fluorinated monoclinic HfO$_{2}$($\bar{1}$11) at a coverage of 18.3 F nm⁻², one impact of a neutral 25 eV Kr atom, normal incidence, aimed 0.1 Å from the highest Hf atom, on a line passing 0.54 Å from an F 1.8 Å above the top and 0.10 Å from an Hf at the top, slab at 0 K, at the moment of greatest force on the projectile by r2SCAN (remark: not checked against measurements; one trajectory, not a mean) → potential energy U, with U = 0 for the slab at rest and the projectile infinitely far away 6.60 eV